Relaxed structures from a DFT study of Ru(chd) adsorbed on Ru/Si-terminated CsCl-type RuSi(110) precovered with 14.4 Si per nm²

They can include metastable forms and reference structures, such as a clean host or a free molecule. Learned potentials proposed many of the starting structures, and made any amorphous part.

A slab (C6H8Ru33Si46), relaxed in rev-vdW-DF2 with the first 32 atoms held:
93
Lattice="10.1525 0 0 -3.3842 9.5719 0 0 0 27.5" pbc="T T F"
Ru 0.846 1.196 6
Si 3.384 1.196 6
Ru 5.922 1.196 6
Si 8.46 1.196 6
Si 0 3.59 6
Ru 2.538 3.59 6
Si 5.076 3.59 6
Ru 7.614 3.59 6
Ru -0.846 5.982 6
Si 1.692 5.982 6
Ru 4.23 5.982 6
Si 6.768 5.982 6
Si -1.692 8.375 6
Ru 0.846 8.375 6
Si 3.384 8.375 6
Ru 5.922 8.375 6
Si 0 0 8.072
Ru 2.538 0 8.072
Si 5.076 0 8.072
Ru 7.614 0 8.072
Ru -0.846 2.393 8.072
Si 1.692 2.393 8.072
Ru 4.23 2.393 8.072
Si 6.768 2.393 8.072
Si -1.692 4.786 8.072
Ru 0.846 4.786 8.072
Si 3.384 4.786 8.072
Ru 5.922 4.786 8.072
Ru -2.538 7.179 8.072
Si 0 7.179 8.072
Ru 2.538 7.179 8.072
Si 5.076 7.179 8.072
Ru 5.932 1.191 10.125
Si 5.087 3.61 10.11
Ru 7.64 3.573 10.139
Ru -0.835 5.963 10.141
Ru 4.222 5.981 10.121
Si 6.788 6.01 10.108
Si -1.688 8.405 10.14
Ru 0.812 8.402 10.138
Ru 5.904 8.38 10.124
Ru 0.863 1.189 10.199
Si 3.407 1.222 10.161
Si 8.463 1.191 10.199
Si -0.003 3.567 10.178
Ru 2.513 3.608 10.155
Si 1.682 5.958 10.159
Si 3.36 8.346 10.162
Si 6.794 2.379 12.139
Ru 4.331 2.471 12.149
Ru 5.969 4.881 12.135
Si -0.04 7.219 12.12
Si 1.79 2.416 12.196
Si 8.467 4.76 12.159
Ru 2.391 7.092 12.18
Si 5.07 7.14 12.161
Ru -2.491 7.237 12.169
Si 1.701 9.548 12.176
Ru 4.14 9.459 12.213
Si 6.663 9.475 12.174
Ru 2.593 0.085 12.335
Ru 9.253 2.282 12.309
Ru 0.776 4.703 12.3
Si 3.475 4.809 12.27
Si 0.702 0.954 14.135
Si 5.937 3.548 14.233
Si 7.213 5.625 14.212
Si 0.802 6.404 14.295
Si 7.779 2.004 14.423
Si 1.524 3.486 14.408
Si 4.423 7.802 14.4
Si -0.82 8.21 14.402
Si 6.439 0.092 14.486
Si 4.039 0.473 14.473
Si 3.761 2.787 14.535
Si -0.768 4.629 14.508
Si 3.084 5.815 14.451
Si 6.922 8.026 14.455
Ru -0.335 2.557 15.553
H 7.599 3.605 17.131
H 2.047 2.208 17.181
C 1.004 2.506 17.344
C 8.627 3.273 17.312
H 0.323 0.388 17.404
H 8.024 1.129 17.377
C 0.046 1.444 17.435
C 8.838 1.856 17.411
H 1.445 4.576 17.685
H -0.778 5.244 17.72
C 0.808 3.79 18.123
C -0.671 4.225 18.124
H 1.168 3.641 19.158
H -1.061 4.26 19.159

A slab (C6H8Ru33Si46), relaxed in rev-vdW-DF2 with the first 32 atoms held:
93
Lattice="10.1525 0 0 -3.3842 9.5719 0 0 0 27.5" pbc="T T F"
Ru 0.846 1.196 6
Si 3.384 1.196 6
Ru 5.922 1.196 6
Si 8.46 1.196 6
Si 0 3.59 6
Ru 2.538 3.59 6
Si 5.076 3.59 6
Ru 7.614 3.59 6
Ru -0.846 5.982 6
Si 1.692 5.982 6
Ru 4.23 5.982 6
Si 6.768 5.982 6
Si -1.692 8.375 6
Ru 0.846 8.375 6
Si 3.384 8.375 6
Ru 5.922 8.375 6
Si 0 0 8.072
Ru 2.538 0 8.072
Si 5.076 0 8.072
Ru 7.614 0 8.072
Ru -0.846 2.393 8.072
Si 1.692 2.393 8.072
Ru 4.23 2.393 8.072
Si 6.768 2.393 8.072
Si -1.692 4.786 8.072
Ru 0.846 4.786 8.072
Si 3.384 4.786 8.072
Ru 5.922 4.786 8.072
Ru -2.538 7.179 8.072
Si 0 7.179 8.072
Ru 2.538 7.179 8.072
Si 5.076 7.179 8.072
Ru 0.841 1.191 10.146
Si 3.395 1.244 10.145
Si -0.008 3.548 10.14
Ru 7.639 3.546 10.138
Ru 2.535 3.6 10.106
Si 5.115 3.638 10.117
Ru -0.847 5.968 10.141
Si 1.661 5.956 10.141
Ru 4.24 5.994 10.139
Si -1.682 8.394 10.144
Ru 0.803 8.39 10.131
Ru 5.908 1.188 10.177
Si 8.437 1.154 10.207
Si 6.813 6.021 10.169
Si 3.371 8.351 10.185
Ru 5.905 8.384 10.162
Si -1.625 4.731 12.142
Si 1.725 9.464 12.142
Ru 2.609 0.161 12.248
Si 1.666 2.403 12.18
Si 6.736 2.4 12.193
Ru 4.244 2.599 12.19
Ru 0.793 4.643 12.201
Ru 6.04 4.832 12.18
Si 3.405 4.858 12.159
Ru 2.403 7.073 12.178
Si 5.106 7.125 12.214
Si -0.007 7.194 12.249
Ru -2.442 7.284 12.216
Si -3.346 9.548 12.218
Ru 9.227 2.221 12.283
Ru 4.121 9.412 12.316
Si 4.042 1.129 14.011
Si 3.818 3.787 14.425
Si -0.127 5.398 14.416
Si 7.649 5.631 14.371
Si 3.288 6.207 14.383
Si 0.179 1.546 14.538
Si 7.886 1.952 14.459
Si 1.328 3.588 14.516
Si 6.248 3.781 14.473
Si 4.752 8.065 14.48
Si 1.211 7.354 14.601
Si 7.113 7.845 14.573
Si -1.319 9.415 14.729
Si 6.474 0.098 14.756
Ru 0.938 9.368 15.856
H 5.047 2.245 17.32
C 5.016 1.173 17.536
H 1.521 6.984 17.518
H 7.155 0.957 17.62
C 1.56 8.073 17.623
H 3.699 8.212 17.596
C 3.746 0.601 17.803
H 2.83 1.193 17.85
C 0.32 8.736 17.849
H -0.623 8.198 17.957
C 6.267 0.59 18.162
C 2.855 8.621 18.178
H 6.357 0.982 19.193
H 2.989 8.243 19.209

A slab (C6H8Ru33Si46), relaxed in rev-vdW-DF2 with the first 32 atoms held:
93
Lattice="10.1525 0 0 -3.3842 9.5719 0 0 0 27.5" pbc="T T F"
Ru 0.846 1.196 6
Si 3.384 1.196 6
Ru 5.922 1.196 6
Si 8.46 1.196 6
Si 0 3.59 6
Ru 2.538 3.59 6
Si 5.076 3.59 6
Ru 7.614 3.59 6
Ru -0.846 5.982 6
Si 1.692 5.982 6
Ru 4.23 5.982 6
Si 6.768 5.982 6
Si -1.692 8.375 6
Ru 0.846 8.375 6
Si 3.384 8.375 6
Ru 5.922 8.375 6
Si 0 0 8.072
Ru 2.538 0 8.072
Si 5.076 0 8.072
Ru 7.614 0 8.072
Ru -0.846 2.393 8.072
Si 1.692 2.393 8.072
Ru 4.23 2.393 8.072
Si 6.768 2.393 8.072
Si -1.692 4.786 8.072
Ru 0.846 4.786 8.072
Si 3.384 4.786 8.072
Ru 5.922 4.786 8.072
Ru -2.538 7.179 8.072
Si 0 7.179 8.072
Ru 2.538 7.179 8.072
Si 5.076 7.179 8.072
Si 3.421 1.185 10.126
Ru 5.942 1.194 10.145
Si 5.062 3.591 10.116
Ru 7.613 3.59 10.135
Ru -0.837 5.964 10.137
Ru 4.225 5.983 10.11
Si 6.764 5.995 10.113
Si -1.668 8.348 10.122
Ru 0.859 8.368 10.081
Ru 0.849 1.194 10.178
Si 8.47 1.216 10.239
Si -0.016 3.576 10.242
Ru 2.489 3.603 10.183
Si 1.686 5.974 10.158
Si 3.39 8.381 10.154
Ru 5.887 8.419 10.178
Ru 2.507 7.2 12.135
Si 1.794 2.258 12.168
Ru 4.257 2.418 12.182
Si 6.732 2.439 12.168
Si 3.383 4.781 12.193
Ru 5.861 4.838 12.158
Si 8.412 4.808 12.183
Si 0.019 7.166 12.172
Si 5.083 7.18 12.183
Ru 7.605 7.154 12.162
Si -3.233 9.524 12.173
Ru -0.754 9.506 12.167
Si 1.713 9.553 12.175
Ru 9.157 2.492 12.327
Ru 7.532 0.062 12.393
Ru 0.749 4.849 12.387
Si 9.336 0.398 14.198
Si 1.014 3.024 14.164
Si 5.614 3.526 14.23
Si 7.019 5.504 14.225
Si 2.699 5.634 14.347
Si 4.096 7.614 14.348
Si 3.804 0.574 14.359
Si -0.908 8.207 14.374
Si 3.383 2.903 14.515
Si 0.444 6.223 14.545
Si 6.921 7.81 14.5
Si 2.727 9.497 14.549
Si 7.314 1.906 14.572
Si -1.046 4.453 14.621
Ru -0.748 2.311 15.544
H 1.394 0.7 16.771
C 0.426 1.107 17.082
H 6.213 8.768 17.166
H 7.482 0.105 17.398
C 8.142 2.146 17.442
C 0.386 2.488 17.425
H 1.277 3.12 17.437
H 7.14 2.588 17.452
C -0.918 3.045 17.619
C 9.639 0.128 17.754
H -1.056 4.112 17.806
C 8.227 0.716 17.934
H 6.683 9.417 18.734
H 7.931 0.691 19

A slab (C6H8Ru33Si46), relaxed in rev-vdW-DF2 with the first 32 atoms held:
93
Lattice="10.1525 0 0 -3.3842 9.5719 0 0 0 27.5" pbc="T T F"
Ru 0.846 1.196 6
Si 3.384 1.196 6
Ru 5.922 1.196 6
Si 8.46 1.196 6
Si 0 3.59 6
Ru 2.538 3.59 6
Si 5.076 3.59 6
Ru 7.614 3.59 6
Ru -0.846 5.982 6
Si 1.692 5.982 6
Ru 4.23 5.982 6
Si 6.768 5.982 6
Si -1.692 8.375 6
Ru 0.846 8.375 6
Si 3.384 8.375 6
Ru 5.922 8.375 6
Si 0 0 8.072
Ru 2.538 0 8.072
Si 5.076 0 8.072
Ru 7.614 0 8.072
Ru -0.846 2.393 8.072
Si 1.692 2.393 8.072
Ru 4.23 2.393 8.072
Si 6.768 2.393 8.072
Si -1.692 4.786 8.072
Ru 0.846 4.786 8.072
Si 3.384 4.786 8.072
Ru 5.922 4.786 8.072
Ru -2.538 7.179 8.072
Si 0 7.179 8.072
Ru 2.538 7.179 8.072
Si 5.076 7.179 8.072
Ru 0.852 1.2 10.146
Si 3.369 1.176 10.136
Ru 5.933 1.202 10.14
Si 8.497 1.234 10.143
Ru 7.632 3.593 10.117
Si 6.735 5.941 10.119
Ru 4.224 5.977 10.146
Si -1.728 8.341 10.13
Ru 0.837 8.4 10.131
Si 3.409 8.416 10.15
Ru 5.92 8.374 10.118
Si 5.049 3.533 10.16
Si 0.035 3.634 10.188
Ru 2.527 3.594 10.16
Ru -0.841 5.995 10.165
Si 1.722 6.014 10.189
Si 0.015 0.036 12.176
Ru 7.75 0.126 12.197
Ru 4.146 2.238 12.217
Si 6.822 2.361 12.157
Ru -0.765 2.573 12.223
Ru 5.88 4.656 12.19
Si 3.433 4.759 12.204
Si 8.407 4.818 12.154
Si 5.055 7.149 12.164
Ru 7.474 7.079 12.202
Si 0.082 7.182 12.151
Ru 2.624 7.359 12.206
Ru -0.958 9.439 12.224
Si 1.693 2.345 12.288
Ru 0.977 4.953 12.287
Si 1.706 9.565 12.26
Si -1.479 7.86 14.124
Si 6.824 0.833 14.424
Si 5.587 2.917 14.358
Si -0.97 4.014 14.411
Si 3.808 6.821 14.378
Si 3.265 0.245 14.484
Si 9.072 0.162 14.478
Si 0.384 2.051 14.485
Si 3.226 2.582 14.538
Si 2.498 4.856 14.483
Si 6.903 4.861 14.478
Si 6.25 7.217 14.468
Si 0.422 5.886 14.64
Si 2.102 8.425 14.635
Ru 0.085 7.926 15.856
H -1.442 5.916 17.304
H 4.009 0.696 17.506
C -0.984 6.888 17.52
H 7.309 7.951 17.612
C 0.155 9.286 17.628
H 1.534 0.472 17.695
H 1.022 5.981 17.83
C 0.422 6.893 17.787
C 1.032 8.178 17.844
H 2.115 8.288 17.937
C -1.895 7.908 18.171
C -1.236 9.301 18.23
H -2.153 7.56 19.19
H 2.213 0.08 19.278

A slab (C6H8Ru33Si46), relaxed in rev-vdW-DF2 with the first 32 atoms held:
93
Lattice="10.1525 0 0 -3.3842 9.5719 0 0 0 27.5" pbc="T T F"
Ru 0.846 1.196 6
Si 3.384 1.196 6
Ru 5.922 1.196 6
Si 8.46 1.196 6
Si 0 3.59 6
Ru 2.538 3.59 6
Si 5.076 3.59 6
Ru 7.614 3.59 6
Ru -0.846 5.982 6
Si 1.692 5.982 6
Ru 4.23 5.982 6
Si 6.768 5.982 6
Si -1.692 8.375 6
Ru 0.846 8.375 6
Si 3.384 8.375 6
Ru 5.922 8.375 6
Si 0 0 8.072
Ru 2.538 0 8.072
Si 5.076 0 8.072
Ru 7.614 0 8.072
Ru -0.846 2.393 8.072
Si 1.692 2.393 8.072
Ru 4.23 2.393 8.072
Si 6.768 2.393 8.072
Si -1.692 4.786 8.072
Ru 0.846 4.786 8.072
Si 3.384 4.786 8.072
Ru 5.922 4.786 8.072
Ru -2.538 7.179 8.072
Si 0 7.179 8.072
Ru 2.538 7.179 8.072
Si 5.076 7.179 8.072
Ru 0.853 1.2 10.146
Si 3.369 1.177 10.137
Ru 5.933 1.202 10.14
Si 8.497 1.234 10.143
Ru 7.632 3.593 10.117
Si 6.735 5.941 10.119
Ru 4.224 5.978 10.145
Si -1.728 8.341 10.131
Ru 0.836 8.4 10.13
Si 3.409 8.416 10.15
Ru 5.92 8.374 10.118
Si 5.049 3.533 10.16
Si 0.035 3.634 10.188
Ru 2.527 3.594 10.16
Ru -0.841 5.995 10.165
Si 1.722 6.014 10.189
Si 0.015 0.035 12.176
Ru 7.749 0.125 12.196
Ru 4.146 2.239 12.218
Si 6.822 2.361 12.156
Ru -0.765 2.572 12.222
Ru 5.881 4.657 12.189
Si 3.433 4.759 12.204
Si 8.407 4.818 12.154
Si 5.055 7.149 12.164
Ru 7.474 7.079 12.201
Si 0.084 7.182 12.151
Ru 2.624 7.359 12.205
Ru -0.957 9.439 12.226
Si 1.694 2.344 12.288
Ru 0.977 4.952 12.287
Si 1.705 9.565 12.259
Si -1.476 7.855 14.123
Si 6.822 0.831 14.424
Si 5.589 2.916 14.358
Si -0.969 4.013 14.41
Si 3.809 6.82 14.378
Si 3.254 0.247 14.49
Si 9.069 0.159 14.478
Si 0.383 2.049 14.486
Si 3.229 2.584 14.539
Si 2.497 4.857 14.484
Si 6.904 4.859 14.477
Si 6.252 7.217 14.468
Si 0.42 5.886 14.642
Si 2.101 8.422 14.63
Ru 0.085 7.927 15.856
H -1.548 6.003 17.308
H 4.157 0.652 17.503
C -1.033 6.945 17.525
H -2.82 8.126 17.607
C 0.246 9.272 17.628
H 1.678 0.582 17.729
H 0.915 5.921 17.825
C 0.371 6.868 17.786
C 1.058 8.113 17.838
H 2.146 8.156 17.927
C -1.882 8.019 18.174
C -1.135 9.367 18.246
H -2.171 7.684 19.189
H 2.348 0.124 19.298
